We ran r2SCAN+SOC on the (001) surface plane of rhodium diantimonide in P21/c (6.0 Å thin film) (remark: doubtful: it includes the strain energy of another functional's geometry) and found that its surface energy is 0.7 J/m². When the (100) surface plane of tetratantalum hafnium pentacarbide in I4/m (10.6 Å thin film) is calculated with PET-OMat-S (machine-learned potential), the surface energy is 1.9 J/m². We ran DFT-PBEsol on Ag2RuV in P4/nmm and found that its density of states within about 0.4 eV of the Fermi level is 0.523 states/eV per atom. We ran DFT (r2SCAN) on a neutral missing aluminum atom in AlGaNAs in P2221 (32-atom simulation cell) and found that its density of states within about 0.4 eV of the Fermi level is 0.177 states/eV per atom. We ran DFT (r2SCAN) on the (110) surface plane of BiIrTh in F-43m (9.6 Å thin film) and found that its electron affinity is 3.4 eV. When the (110) surface plane of InSrBa2 in I-4 (10.0 Å thin film) is calculated with rev-vdW-DF2, the work function is 2.3 eV. When Pt substituting for Pd in Pd2P in Fm-3m (1 in 16) is calculated with DFT (r2SCAN), the lattice constant a is 5.693 Å, the mean distance from the doped site to its 4 nearest neighbours is 2.427 Å and the change in volume per atom is 0.116 %. When V10Ge7 in P-31m is calculated with DFT-PBEsol, the density of states within about 0.4 eV of the Fermi level is 0.791 states/eV per atom, the shear modulus (Hill average) is 104.0 GPa, the Young's modulus (Hill average) is 262.7 GPa, the elastic constant C11 is 344.0 GPa, the elastic constant C12 is 117.3 GPa and the elastic constant C13 is 99.57 GPa. We ran hybrid DFT (HSE06) on a (11-20) film of BaAlSnH (about 11 Å thick (on the ordered crystal's own axes)) and found that its ionization potential is 4.0 eV. We ran DFT (r2SCAN) on the (11-20) surface plane of AlIn3N3P in P3m1 (7.1 Å thin film) and found that its ionization potential is 5.1 eV. We ran r2SCAN+D3(BJ) on the (110) surface of Ti2InGa in P4/mmm (4.1 Å film) and found that its work function is 4.2 eV. We ran mTASK on the (100) surface of KHS in Cmcm (4.6 Å film) (remark: doubtful: the result may have an error that comes from the set-up or the analysis) and found that its calculated band gap is 5.1 eV.